Calculations on MoW2O9 (Cmmm) with r²SCAN (remark: doubtful: the cell and its end members may not have kept one structure) yield an alloy formation enthalpy from the P6/mmm parent compounds WO3 and MoO3 of 0.946 meV atom⁻¹.